{"formula": "Ga3≡N• dangling bond near the Al2O3/GaN(0001) interface", "case": "1.0 Å into the GaN from interface 2, the N face, (000-1), of GaN against Al2O3, total charge 0, reaction: N-H → bare N + H on a nearby anion", "xc": "HSE06 + transition-state theory with a kT/h prefactor", "remark": "one path at one site in one model; not checked against measurements", "log10 of the zero-point-corrected forward rate per second (at 125 °C)": -5.4, "log10 of the zero-point-corrected forward rate per second (at 400 °C)": 2.3}
{"formula": "amorphous Ga-Zn-O with Ga:Zn = 2:1", "case": "O atom (bonded to 3 Ga at 1.89 to 2.00 Å), melt-quench model no. 7, without defects", "xc": "r²SCAN with semicore states", "remark": "such values missed their lab check; a learned potential made the glass", "quadrupole coupling C_Q of ¹⁷O [MHz]": 5.71}